Simulation summary

Task: estimate the r²SCAN ΔSCF on r²SCAN+rVV10 geometries result for a surface Hf atom (bonded to 5 O, and to Cl of the adsorbate; 0.7 Å below the adsorbate-free surface's top heavy atom) beside the adsorbed product of the step SiCl3* → SiCl2* + Cl* (earlier: Si2Cl6 dissociates at its bond to SiCl3; SiCl3 = trichlorosilyl) on clean (-111) face of HfO2 in the monoclinic phase (coverage = 0.76/nm2) (remark: its lab check passed, but had no case like this; the product may have lower forms; less sure for a transition metal in a compound).
Answer: core-level Hf 4f7/2 binding-energy shift (relative to the substrate's own line) -0.13 eV, initial-state part of the Hf 4f7/2 shift (relative to the substrate's own line) -0.24 eV and final-state (screening) part of the Hf 4f7/2 shift (relative to the substrate's own line) 0.11 eV